According to r²SCAN+U, the actinium copper manganese oxide Ac₃Cu₂MnO₉ [#164] has a closest Mn–O contact distance of 1.91 angstrom, a closest Cu–O contact distance of 1.96 angstrom and a closest Ac–O contact distance of 2.76 angstrom.

According to r2SCAN, intermetallic Ag₃Au₁₂Zn [#123] has a closest Au–Au contact distance of 2.85 angstrom, a closest Au–Zn contact distance of 2.85 angstrom and a closest Ag–Au contact distance of 2.90 angstrom.

At the r2SCAN level, ThNi2Zn [R-3m] shows a closest Ni–Zn contact distance of 2.47 angstrom and a closest Th–Ni contact distance of 2.79 angstrom.

According to r2SCAN, YB₃O₆ [#29] has a closest B–O contact distance of 1.42 angstrom and a closest Y–O contact distance of 2.29 angstrom.

According to r2SCAN, CrCoRh6 [P4/mmm] has a closest Co–Rh contact distance of 2.66 angstrom, a closest Cr–Rh contact distance of 2.66 angstrom and a closest Rh–Rh contact distance of 2.66 angstrom.

At the r²SCAN+rVV10 level, the cesium gadolinium copper telluride CsGd₂CuTe₄ [#12] shows a closest Cu–Te contact distance of 2.55 angstrom, a closest Gd–Cu contact distance of 2.90 angstrom, a closest Gd–Te contact distance of 3.00 angstrom and a closest Cs–Te contact distance of 3.71 angstrom.

According to r2SCAN, TiVRhAl [F-43m] has a closest Ti–Rh contact distance of 2.66 angstrom, a closest Ti–V contact distance of 2.66 angstrom and a closest V–Al contact distance of 2.66 angstrom.

According to r2SCAN, the magnesium manganese tantalum nitride Mg₃MnTa₃N₈ [#166] has a closest Mn–N contact distance of 2.03 angstrom, a closest Ta–N contact distance of 2.10 angstrom and a closest Mg–N contact distance of 2.19 angstrom.

At the r2SCAN level, the dysprosium ruthenium boride DyRuB₂ [#62] shows a closest B–B contact distance of 1.76 angstrom, a closest Ru–B contact distance of 2.23 angstrom and a closest Dy–B contact distance of 2.63 angstrom.

According to r2SCAN, CoGaGe [Pnma] has a closest Co–Ge contact distance of 2.37 angstrom and a closest Co–Ga contact distance of 2.41 angstrom.

According to r2SCAN, Cu3SbSe4 [P-43m] has a closest Cu–Se contact distance of 2.40 angstrom and a closest Sb–Se contact distance of 2.62 angstrom.

At the r²SCAN+U level, the copper zirconium fluoride CuZrF₆ [#139] shows a closest Cu–F contact distance of 1.89 angstrom and a closest Zr–F contact distance of 2.00 angstrom.

According to r2SCAN, Rh2ZnAl8 [C2/m] has a closest Al–Al contact distance of 2.44 angstrom, a closest Rh–Al contact distance of 2.52 angstrom and a closest Zn–Al contact distance of 2.56 angstrom.

At the r²SCAN+U level, the cadmium gallium chromium oxide CdGaCrO₄ [#74] shows a closest Ga–O contact distance of 2.00 angstrom, a closest Cr–O contact distance of 2.01 angstrom and a closest Cd–O contact distance of 2.14 angstrom.

According to r2SCAN, the niobium nickel phosphide Nb₂Ni₁₂P₇ [#174] has a closest Ni–P contact distance of 2.15 angstrom and a closest Nb–P contact distance of 2.66 angstrom.

At the r2SCAN level, intermetallic NaLi₅Sn₄ [#160] shows a closest Li–Li contact distance of 2.61 angstrom, a closest Li–Sn contact distance of 2.76 angstrom, a closest Sn–Sn contact distance of 2.80 angstrom and a closest Na–Li contact distance of 2.87 angstrom.

At the r2SCAN level, intermetallic SrPdZn₂Sn [#44] shows a closest Zn–Zn contact distance of 2.54 angstrom, a closest Pd–Zn contact distance of 2.56 angstrom, a closest Pd–Sn contact distance of 2.66 angstrom and a closest Sr–Zn contact distance of 3.37 angstrom.

According to r²SCAN+rVV10, the thallium titanium bromide Tl₂TiBr₆ [#14] has a closest Ti–Br contact distance of 2.51 angstrom and a closest Tl–Br contact distance of 3.33 angstrom.

According to r²SCAN+U+rVV10, the silver copper manganese chloride Ag₂CuMnCl₆ [#146] has a closest Cu–Cl contact distance of 2.21 angstrom, a closest Mn–Cl contact distance of 2.45 angstrom and a closest Ag–Cl contact distance of 2.49 angstrom.

According to r2SCAN, 6H-Ba₃SmIr₂O₉ has a closest Ir–O contact distance of 1.95 angstrom, a closest Sm–O contact distance of 2.26 angstrom and a closest Ba–O contact distance of 2.89 angstrom.

According to r2SCAN, Ca₃O₂(SO₄) [#36] has a closest S–O contact distance of 1.48 angstrom and a closest Ca–O contact distance of 2.13 angstrom.

At the r2SCAN level, intermetallic FePdPtZn [#119] shows a closest Fe–Pd contact distance of 2.66 angstrom, a closest Fe–Pt contact distance of 2.66 angstrom and a closest Pd–Zn contact distance of 2.66 angstrom.

At the r2SCAN level, the hafnium zirconium silicide HfZrSi₂ [#31] shows a closest Si–Si contact distance of 2.46 angstrom, a closest Hf–Si contact distance of 2.71 angstrom and a closest Zr–Si contact distance of 2.73 angstrom.

At the r²SCAN+rVV10 level, CsKZn2Cl6 [C2/c] shows a closest Zn–Cl contact distance of 2.21 angstrom, a closest K–Cl contact distance of 3.02 angstrom and a closest Cs–Cl contact distance of 3.49 angstrom.

At the r²SCAN+rVV10 level, C₄H₈N₂O₃ [#4] shows a closest H–N contact distance of 1.02 angstrom, a closest C–H contact distance of 1.09 angstrom and a closest C–O contact distance of 1.25 angstrom.

At the r²SCAN+rVV10 level, Gd2PtBr2 [R-3m] shows a closest Gd–Pt contact distance of 2.86 angstrom and a closest Gd–Br contact distance of 2.97 angstrom.

At the r2SCAN level, the iron nickel germanide FeNiGe₄ [#140] shows a closest Fe–Ge contact distance of 2.52 angstrom and a closest Ni–Ge contact distance of 2.56 angstrom.

At the r2SCAN level, the calcium actinium aluminum oxide CaAcAl₃O₇ [#35] shows a closest Al–O contact distance of 1.73 angstrom, a closest Ca–O contact distance of 2.42 angstrom and a closest Ac–O contact distance of 2.51 angstrom.

At the r2SCAN level, intermetallic Sc₅RhPd₄ [#123] shows a closest Sc–Rh contact distance of 2.80 angstrom and a closest Sc–Pd contact distance of 2.84 angstrom.

According to r²SCAN+rVV10, Rb₅SiAs₃ [#62] has a closest Si–As contact distance of 2.29 angstrom, a closest Rb–As contact distance of 3.45 angstrom and a closest Rb–Rb contact distance of 3.50 angstrom.

According to r2SCAN, the mercury beryllium sulfide HgBeS₂ [#8] has a closest Be–S contact distance of 2.08 angstrom and a closest Hg–S contact distance of 2.51 angstrom.

According to r²SCAN+U, MgCo₅(P₂O₇)₄ [#1] has a closest P–O contact distance of 1.46 angstrom, a closest Co–O contact distance of 1.81 angstrom and a closest Mg–O contact distance of 1.96 angstrom.